Computed values

crystal; space group; theory; remark; energy relative to the P31m structure [meV/atom]
pyrite-type platinum dibismuthide; No. 205; WC; doubtful: it includes the strain energy of another functional's geometry; -21.69